According to optB86b-vdW, As replacing O (site 7 of 8) in AgNb3O8 (space group Cm) (site fraction 1/24) (remark: doubtful: it includes the strain energy of another functional's geometry) has a substitutional energy of 6.86 eV.

According to r2SCAN+D4, the (101) surface of ThAsS (space group P4/nmm) (7.2 Å film) has a density of states N(E) averaged over approximately E_F ± 0.2 eV of 0.426 states/eV per atom.

At the TASK level, imiterite Ag2HgS2 shows a theoretical min. direct gap of 1.403 eV.

At the PBEsol level, Sc6Ga2O (space group Fm-3m) shows a ΔH_f of -1.03 eV atom⁻¹.